Simulation summary

HSE06 gives KAlS2 (C2/c, no. 15) a shortest interatomic distance d_min of 2.252 angstrom.
r2SCAN+D3(BJ)-ATM gives Ir_{Mg} (q = 0) in MgIrRhAl (F-43m, no. 216) (32-atom supercell) an average DOS within approximately ±0.4 eV of the Fermi level of 0.345 states/eV per atom.
MACE-MPA-0 (machine-learned potential) gives a (100) slab of Sr2MnO3F (P4/nmm, no. 129) (3.8 Å thick film) (remark: not the ground state) a specific surface energy of 0.68 J/m².
LDA predicts that a (110) slab of FeNiZn2 (P4/mmm, no. 123) (7.4 Å thick film) has an electron work function of 4.18 eV.